compound & space group & functional & result \\
\hline
tetragonal LaBi$_2$O$_4$I & P4/mmm, tetragonal & r2SCAN & rms vibrational amplitude of lanthanum along a single axis at T = 0 K 0.033 Å; rms vibrational amplitude of bismuth along a single axis at T = 0 K 0.031 Å; rms vibrational amplitude of oxygen along a single axis at T = 0 K 0.058 Å; rms vibrational amplitude of iodine along a single axis at T = 0 K 0.046 Å \\
C14 Laves phase MgZn$_2$ & - & r2SCAN & rms vibrational amplitude of magnesium along a single axis at T = 0 K 0.062 Å; rms vibrational amplitude of zinc along a single axis at T = 0 K 0.047 Å \\